{"compound": "cubic BaZrO3", "space_group": "Pm-3m", "system": "(100) surface", "method": "r²SCAN+rVV10", "surface formation energy [J m-2]": 1.36}
{"compound": "KScSeS", "space_group": "No. 156", "method": "r²SCAN+rVV10", "volume [Å^3/atom]": 24.4}
{"compound": "H|Si6|H at −2.8% strain with 8×10¹² holes per cm²", "method": "Our DFT code (LDA, charged gate)", "Stark-effect gap shift ΔE_g [meV]": -69}
{"compound": "Th2Au", "space_group": "I4/mcm", "system": "(211) surface", "method": "r2SCAN", "workfunction [eV]": 3.46}
{"compound": "U2RhGa8", "space_group": "P4/mmm", "method": "r2SCAN", "volume [Å^3/atom]": 18.5}
{"compound": "LaAgO2", "space_group": "No. 166", "method": "BEEF-vdW", "volume [Å^3/atom]": 20.1}
{"compound": "Si at +0.35% strain with dopant density N_Al = 1 × 10¹⁶ cm⁻³", "method": "VASP (PBEsol)", "binding energy [meV]": 40.7, "root-mean-square radius √⟨r²⟩ [nm]": 2.65, "carrier freeze-out temperature [K]": 105}
{"compound": "SrTaAsS", "space_group": "P63mc", "method": "r2SCAN", "enthalpy of formation [eV atom⁻¹]": -1.14}